Mo4S4SeTe3 [P3m1] | optB88-vdW (remark: doubtful: the gap is so narrow that the bands may be crossed or inverted) | computed band gap 0.08 eV